Hf4Ti2Al3C3 (C2/c), neutral Al-on-Ti antisite, 24-atom cell; AM05; near-Fermi-level density of states (DOS, window half-width ≈ 0.4 eV): 0.407 states/eV per atom
Br<sub>3</sub>ClCs<sub>2</sub>I<sub>2</sub>Ta (Fmm2); HSE12s (remark: doubtful: a missing or small moment may come from starting with too little spin, or none); near-Fermi-level density of states (DOS, window half-width ≈ 0.4 eV): 0.338 states/eV per atom
AlCa<sub>2</sub>Sr (P4/mmm); PBEsol; near-Fermi-level density of states (DOS, window half-width ≈ 0.4 eV): 0.948 states/eV per atom
Fe<sub>7</sub>Ni (I4/mmm), neutral missing Ni atom (V<sub>Ni</sub>), 32-atom cell; r2SCAN+rVV10; near-Fermi-level density of states (DOS, window half-width ≈ 0.4 eV): 0.570 states/eV per atom; spin polarization ratio near the Fermi energy: -54.72 %; total spin magnetic moment of the cell: 78.27 Bohr magnetons; largest local magnetic moment (spin contribution): 2.925 Bohr magnetons
Al<sub>5</sub>Rh<sub>2</sub> (P6<sub>3</sub>/mmc), Rh-site Zn (Zn<sub>Rh</sub>) (12-fold site), 1 in 8; r2SCAN-L; near-Fermi-level density of states (DOS, window half-width ≈ 0.4 eV): 0.258 states/eV per atom
A15 CoV<sub>3</sub>, Co-site Au (Au<sub>Co</sub>), 1 in 8; vdW-DF3-opt2; near-Fermi-level density of states (DOS, window half-width ≈ 0.4 eV): 1.167 states/eV per atom
Li2ScMnS4 (P2/m), neutral S vacancy (next to 3 Li, 2 Mn and 1 Sc), 32-atom cell; PBEsol; near-Fermi-level density of states (DOS, window half-width ≈ 0.4 eV): 0.216 states/eV per atom; spin polarization ratio near the Fermi energy: 36.60 %; total spin magnetic moment of the cell: 18 Bohr magnetons; largest local magnetic moment (spin contribution): 4.102 Bohr magnetons
AsHfPTi (P-6m2), Hf-site Zr (Zr<sub>Hf</sub>), 1 in 8; optB88-vdW; near-Fermi-level density of states (DOS, window half-width ≈ 0.4 eV): 0.359 states/eV per atom